Computed values

[r2SCAN+rVV10] dried amorphous SiO₂ surface with strained, exposed Si and a free OH density of 1.4 nm⁻², O atom (bonded to C and Si, and to Si of the surface) of intact adsorbed SiPh(OMe)3, θ = 0.69 nm⁻² (remark: one small patch, and a learned potential made the glass; the surface is metastable, as it has a lower form; at best metastable, as a reacted form is lower): length of the O–C bond = 1.48 Å, length of the O–Si bond = 1.73 Å, bond length between adsorbate O and surface Si = 1.83 Å, vertical distance above the highest heavy atom of the adsorbate-free surface = 0.2 Å
[r2SCAN+rVV10] fluorinated monoclinic HfO₂(-111) surface (18.3 F/nm²), O atom (bonded to C, and to Hf of the surface) of intact adsorbed acetone, θ = 0.76 nm⁻² (remark: the surface is metastable, as it has a lower form; a bond of the surface opens): length of the O–C bond = 1.24 Å, bond length between adsorbate O and surface Hf = 2.17 Å, vertical distance above the highest heavy atom of the adsorbate-free surface = 0.0 Å
[r2SCAN+rVV10] fluorinated wurtzite ZnO(10-10) with 11.9 F per nm², O atom (in C5HF6O2; bonded to C, and to 2 Zn of the surface) of reacted hexafluoroacetylacetone (enol) (split into C5HF6O2 (on Zn) and H (on O)), θ = 0.75 nm⁻² (remark: the surface is metastable, as it has a lower form; other products may be lower): length of the O–C bond = 1.27 Å, d_min(O_ads–Zn_surf) = 2.10 Å, maximum O–Zn bond distance to the substrate = 2.19 Å, vertical distance above the highest heavy atom of the adsorbate-free surface = -0.6 Å